DFT results

* CuHfSnO5 in P3m1, no. 156: r2SCAN+rVV10 ΔH_f -2.1 eV atom⁻¹
* ZnGe(NH3)2(NH)S2 in R3, no. 146: HSE06 hybrid DFT ΔH_f -0.4 eV atom⁻¹
* Ca2LaGaS5 in Pnma, no. 62: PET-MAD, harmonic, on a structure that the potential relaxed and DFT didn't lowest Γ-point optical phonon frequency from a machine-learned potential (negative if imaginary) 38 cm^-1, highest Γ-point phonon frequency without LO-TO splitting (machine-learning potential) 390 cm^-1, lowest phonon frequency at cell-doubling wavevectors from a machine-learning potential (negative if imaginary) 22 cm^-1, frequency of the most unstable phonon mode with a machine-learned interatomic potential (negative, or 0 if all modes are stable) 0 cm^-1, highest phonon frequency from a machine-learned interatomic potential 390 cm^-1, mean phonon frequency ⟨ω⟩ (MLIP) 190 cm^-1
* LaCu2InO5 in Pc, no. 7: r2SCAN meta-GGA total magnetic moment per atom 0.0 μB/atom